DFT results

- Pb₂Sc₅Zr₂N₆ in I4/mmm: r2SCAN+rVV10 (remark: the magnetic order is undecided) site magnetic moment (max.) 0.39 μB, saturation magnetic polarisation J_s 0.03 T, Fermi-level spin polarization magnitude 1 %, ferromagnetic stabilization energy relative to the lowest competing magnetic order 0.0 meV per magnetic atom